Crystal	Space group	System	Functional	⟨d_NN⟩ for Ge [Å]	⟨d_NN⟩ for Si [Å]
SnSi2Ge2C	Pm	1 + 1 superlattice	r2SCAN	2.234	2.177